DFT-PBE gives a beta-AgMgSb(100) slab (P4/nmm, no. 129) (8.9 Å thick) a surface energy of 0.4 J/m².

DFT-PBEsol gives a distrontium cuprate(100) slab (Immm, no. 71) (7.1 Å thick) (remark: doubtful: it includes the strain energy of another functional's geometry) a surface energy of 1.5 J/m².

DFT (r2SCAN) predicts that a CsCl-type potassium chloride(110) slab (16.3 Å thick) (remark: doubtful: it includes the strain energy of another functional's geometry) has a surface energy of 0.2 J/m². Experimentally, KCl (Fm-3m) has a mean surface energy of 0.11 J/m² (298 K).

DFT-PBE gives a monoclinic zirconium dioxide(100) slab (10.1 Å thick) (remark: doubtful: it includes the strain energy of another functional's geometry) a surface energy of 1.4 J/m². Experiment gives ZrO2 (monoclinic, P21/c) a mean surface energy of 1.9 J/m² (surface enthalpy, derived from calorimetric data).

optB88-vdW gives a MgSb$_2$(010) slab (P2$_1$/m, no. 11) (8.1 Å thick) (remark: doubtful: it includes the strain energy of another functional's geometry) a surface energy of 0.3 J/m².

PET-OMat-S (machine-learned potential) gives a TiNbSi$_4$(010) slab (Amm2, no. 38) (7.1 Å thick) a surface energy of 1.9 J/m².

DFT (LDA) predicts that a B20 chromium monosilicide(001) slab (4.5 Å thick) (remark: doubtful: it includes the strain energy of another functional's geometry) has a surface energy of 2.2 J/m².

rev-vdW-DF2 predicts that a δ-tungsten mononitride(11$\bar{2}$0) slab (7.1 Å thick) (remark: doubtful: it includes the strain energy of another functional's geometry) has a surface energy of 2.2 J/m².